Calculated properties

compound; space group; theory; result
Ba1 Cu1 O8 S2; P1̄, triclinic; r²SCAN+U; "Vzz at the Ba nucleus 7.78 ×10²¹ V/m²; asymmetry parameter of the electric field gradient at Ba 0.20; modulus of the barium nuclear quadrupole coupling e²Qq/h 44.4 MHz; highest-frequency Ba NQR line 22.4 MHz; Vzz at the Cu nucleus -23.9 ×10²¹ V/m²; asymmetry parameter of the electric field gradient at Cu 0.11"
PbBiInCl6; P-31c; r²SCAN+rVV10; "Vzz at the In nucleus 0.90 ×10²¹ V/m²; asymmetry parameter of the electric field gradient at In 0.00; modulus of the indium nuclear quadrupole coupling e²Qq/h 16.9 MHz; highest-frequency In NQR line 2.81 MHz; Vzz at the Cl nucleus -7.90 ×10²¹ V/m²; asymmetry parameter of the electric field gradient at Cl 0.89"
Cu1 Pb2 S5 U1; Cmc2₁, orthorhombic; r2SCAN meta-GGA; "Vzz at the Cu nucleus 4.38 ×10²¹ V/m²; asymmetry parameter of the electric field gradient at Cu 0.88; modulus of the copper nuclear quadrupole coupling e²Qq/h 23.3 MHz; highest-frequency Cu NQR line 13.0 MHz"
Zn2Sn2AsP3; C2; r2SCAN meta-GGA; "Vzz at the Zn nucleus 1.46 ×10²¹ V/m²; asymmetry parameter of the electric field gradient at Zn 0.20; modulus of the zinc nuclear quadrupole coupling e²Qq/h 4.30 MHz; highest-frequency Zn NQR line 1.28 MHz; Vzz at the Sn nucleus -0.77 ×10²¹ V/m²; asymmetry parameter of the electric field gradient at Sn 0.39"